DFT results

Task: estimate the r²SCAN+rVV10 result for a gain peak (mostly the antisymmetric deformation of CH3 bonded to N) in the infrared difference spectrum (after less before, reacting groups only, field normal to the surface, 20 cm-1 line width) of the step Hf(NMe2)4 → Hf(NMe2)3* + NMe2* on uncovered (111) face of aluminum (A_cell = 1.1 nm²) (remark: not checked against measurements; the product may have lower forms).
Answer: height-matched single-line IR intensity gained per simulation cell 7.1 km/mol

Task: estimate the r2SCAN meta-GGA result for the complex formed by substitutional S on the O site and substitutional Zr on the Si site in alpha-quartz SiO₂ (spin magnetic moments of 1 and 0 μB in charge states +3 and +2, respectively, metastable in charge state +3) (remark: it has rearranged away from the named sites; an unsure charge correction; one charge would lose its carrier to a band; such barriers missed their lab check, and real ones can be far lower).
Answer: classical thermal barrier for hole capture from the 1D configuration-coordinate model, starting charge state +2 0.75 eV

Q: What does r²SCAN+rVV10 give for an unsupported 6-cation-layer ZrO₂ (110) slab cleaved from the tetragonal P42/nmc phase (indexed with a = 3.6 Å, b = 3.6 Å, c = 5.2 Å, coverage of 2 HF per 26 Å² on each surface) (remark: not checked against measurements; the bare film is only metastable; it may have no barrier to the lower form; only metastable)?
A: The E_ads per HF on the clean slab (negative if exothermic) is -2.592 eV.

Task: estimate the RPBE//r²SCAN+rVV10 result for the reaction PH3(g) → PH2* + H* (dissociative adsorption) at the two atoms of one dimer (bare As and bare As) on clean InAs(001)(2×4)-β2 (dimer of the uppermost layer, lateral cell area of 2.96 nm²) (remark: r2SCAN+rVV10 missed its lab check on barriers).
Answer: activation energy with respect to the adsorbed reactant 1.38 eV, ΔE‡ measured from the infinitely separated reactants 1.28 eV and Ea,rev (from an intermediate) 1.31 eV

Task: estimate the rev-vdW-DF2 result for the reaction SiH₃Cl* → SiH₃* + Cl* on Ni/Si-terminated NiSi(111) with 1.9 dmap (1-dimethylamino-2-propoxide) per nm² preadsorbed (1.54 nm² cell, dmap: 1-dimethylamino-2-propoxide) (remark: this method missed its lab check on clean surfaces' barriers; the layer has a lower arrangement that the search missed; the barrier may be too low, as DFT didn't follow the whole path).
Answer: ETS − EIS, with the adsorbed reactant as initial state 0.14 eV, ETS − E(separately adsorbed products) 1.17 eV and ETS − E(gas-phase reactant) -0.52 eV

Q: What does r2SCAN meta-GGA give for Cl diffusion along the Σ11 (113)[1-10] symmetric tilt grain boundary in bcc Mo (remark: this method missed its lab check)?
A: The ΔE_sub of Cl relative to the most stable Cl state there is 0.45 eV and the energy penalty for Cl as an interstitial or interstitialcy relative to its most stable state there is 0.00 eV.

Task: estimate the PBEsol on r²SCAN+rVV10 geometries result for perovskite (SrHfO₃)_8 containing 1 Hf-site Zn and 2 Sr-site La (lowest-energy config. found, stress = 0, SG P1, pseudocubic a ≤ b ≤ c) (remark: not checked against measurements).
Answer: mean O Born charge Z* parallel to a -2.68 e, mean Born effective charge Z*bb of O -2.72 e and mean cc component of the Born effective charge tensor of O -2.71 e

Q: What does r²SCAN+rVV10//rev-vdW-DF2 give for Al(CH3CH(CH2)CH3)Cp adsorbed on Al/Cu-terminated η2-CuAl(001) (axes b < c < a) (remark: the same calculation in rev-vdW-DF2 missed its lab check)?
A: The formation energy E_f with respect to solid aluminum and gaseous CH₄ and H₂ is 8.29 eV.

Q: What does PBEsol ΔSCF on r²SCAN+rVV10 geometries give for a Cl atom (in ClSi; bonded to Si) of reacted SiHCl3 (split into ClSi (on Ta), H (on Ta) and 2 × Cl (on Ta)) on uncovered (110) face of tantalum (coverage 0.81 × 10¹⁴ cm⁻²) (remark: not checked against measurements; other products may be lower)?
A: The Cl 2p3/2 binding energy shift relative to Cl bonded to Si in gas-phase SiHCl₃ (work function of the adsorbate-free surface added) is -2.90 eV.

Task: estimate the DD-r²SCAN result for substitutional B on the Be site in α-BeO (spin magnetic moments of 0 and 1 μB in charge states -3 and -4, respectively, metastable in charge state -3) (remark: the same atoms are lower as another defect; an unsure charge correction).
Answer: ΔQ (-3/-4) 2.11 amu^½ Å and largest atom displacement on changing charge state, -3/-4 0.53 angstrom

Task: estimate the one-shot HSE06 on r²SCAN+rVV10 orbitals and geometries result for a Pca2_1 ZrO₂ (111) slab in vacuum (6 cation layers) (c polar, 92 Å² 1×2 cell, 2 × (OH⁻ on the P+ surface, H⁺ on the P− surface), 2 Y replacing Zr in the outermost cation layer at P−, 1 oxygen vacancy per cell) (remark: the same calculation in r2SCAN+rVV10 missed its lab check; includes a lasting rearrangement of the host).
Answer: E_seg (vs. film center, negative = favorable) -1.108 eV per Y

Task: estimate the r²SCAN ΔSCF result for an O atom (of a hydroxyl; neighbours In at 2.15 Å (which has 6 O), In at 2.16 Å (6 O); H at 0.969 Å; 0.97 Å from the defect) at interstitial H (charge +1; as a hydroxyl; nearest metals In at 2.5 Å, In at 2.6 Å, In at 2.8 Å, Ga at 2.9 Å and In at 3.0 Å) in a-InGaO (In:Ga = 2:1) (remark: a learned potential made the glass; includes a lasting rearrangement of the glass; without the cell's charged background, about 0.2 eV higher per unit of positive charge).
Answer: O 1s XPS binding energy shift vs. the mean over O atoms in the defect-free film 1.53 eV